First-principles data

Pb₃BaF₈ (Pm3̄m); PET-MAD-S 1.6 (machine-learned potential); cell volume per atom: 18 A^3/atom
Zr2AlSb3 (P-4m2); hybrid DFT (HSE06); near-Fermi-level density of states (DOS, window half-width ≈ 0.2 eV): 0.302 states/eV per atom